Computed values

formula, space group, system, functional, trap level Et − Ev (-/0) [eV], trap depth Ec − Et (-/0) [eV]
ZnInPS, "R3m, rhombohedral", C atom occupying a P lattice site, r2SCAN with HSE06 band edges, 0.05, 1.64